- glassy InGaZnO4, In atom (bonded to 5 O; 3.79 Å from the defect) at an O vacancy (charge +2; the missing O was bonded to 2 In, 1 Ga and 1 Zn; nearest metals In at 2.3 Å, In at 2.3 Å, Zn at 2.5 Å, Ga at 2.9 Å and Ga at 3.2 Å): r2SCAN meta-GGA (remark: such values missed their lab check, which had only other elements; a learned potential made the glass) quadrupole coupling constant C_Q of ¹¹⁵In 271 MHz, quadrupolar asymmetry 0.30